With DFT (r2SCAN), we obtain for the (110) fcc Ir surface [Fm-3m] (film thickness 12.2 Å) a ⟨dNN⟩ of 2.645 angstrom, a vertical distance between the film's topmost and bottommost nuclei of 10.63 angstrom and a minimum distance between any two atoms of 2.608 angstrom.
With DFT-PBE, we obtain for tantalum substituting for titanium (site 1 of 2) in TiSi2C3 [P3m1] (1/8 substitution) (remark: doubtful: it includes the strain energy of another functional's geometry) a substitution energy E_sub of 0.9 eV.
Calculations on the (001) GeSiO4 surface [P21] (film thickness 14.1 Å) with HSE06@PBE yield a calculated minimum direct band gap of 4.813 eV.
Calculations on a neutral vacancy on the phosphorus sublattice in FePI [Pmn21] (24 atoms per supercell) with optB88-vdW (remark: doubtful: the moment doesn't fit the electron count, so bands are partly filled on this k-mesh) yield a cell spin magnetic moment of 0.853 Bohr magnetons and a highest spin moment of any atom of 0.332 Bohr magnetons.
Calculations on GeSb2S2Te2 [R3m] with rev-vdW-DF2 yield an electron band mass of 0.20 m_0.
Calculations on the (110) intermetallic Mn2CoPd surface [P4/mmm] (film thickness 4.1 Å) with DFT-PBEsol yield a DOS near EF (about ±0.2 eV) of 1.127 states/eV per atom and a highest spin moment of any atom of 3.595 Bohr magnetons.
With hybrid DFT (HSE06), we obtain for a (010)-oriented surface of hafnium zirconium sulfide HfZrS4 [P21/m] (film thickness 3.8 Å) a calculated bandgap of 2.7 eV.
With SevenNet-l3i5 (machine-learned potential), we obtain for the lutetium indium aluminum oxide Lu3InAl4O12 [R3] a polycrystalline shear wave velocity of 3.507 km s⁻¹ and a θD from the mean sound velocity of 531.3 K.
With WC, we obtain for a neutral vacancy on the sulfur sublattice in Cd2SeS [P-4m2] (32-atom cell, μi = μi(pure element)) (remark: doubtful: it includes the strain energy of another functional's geometry) a defect formation enthalpy ΔHf of 2.9 eV.
Calculations on chlorine substituting for selenium in HfSSe [P3m1] (1/9 substitution) with r2SCAN+D3(BJ) yield a cell parameter a of 3.661 angstrom, a unit-cell edge length c of 6.053 angstrom, an average nearest-neighbor distance at the 3-coordinate dopant site of 2.674 angstrom and an atomic volume change ΔΩ/Ω0 of -0.816 %.
Calculations on the (001) SnGeO4 surface [P-421m] (film thickness 12.2 Å) with RPBE+D3 (remark: doubtful: it includes the strain energy of another functional's geometry) yield a surface formation energy of 2.1 J/m2.
Calculations on La2MnGa6 [Fm-3m] with DFT (LDA) yield a DOS near EF (about ±0.2 eV) of 0.354 states/eV per atom, a spin polarization near the Fermi level of 7.66 % and a highest spin moment of any atom of 2.321 Bohr magnetons.
With DFT-PBEsol, we obtain for the (10-10) cinnabar-type HgTe surface (film thickness 9.1 Å) a WF of 4.5 eV. Experimentally, HgTe (F-43m) has a work function of 5.9 eV.
With SCAN, we obtain for Ga4Al2P3Sb3 [Cm] an electron band mass of 0.09 m_0.
With DFT (LDA), we obtain for selenium substituting for chlorine in a sheet of cadmium chloride CdCl2 (1/24 substitution) (remark: doubtful) an IP of 7.3 eV.
Calculations on the iron palladium silicide FePdSi2 [P21] with DFT-PBE yield a cell parameter a of 4.649 angstrom, a cell length b of 4.654 angstrom, a unit-cell edge length c of 4.667 angstrom, a density of 7.189 g/cm3, a ⟨dNN⟩ of 2.376 angstrom and an angle β between the conventional lattice vectors a and c of 92.14 °.